First-principles data

Sm2ZnNiO6 (P21/c) by r2SCAN meta-GGA -> density 7.77 g/cm³, energy above competing phases -23 meV/atom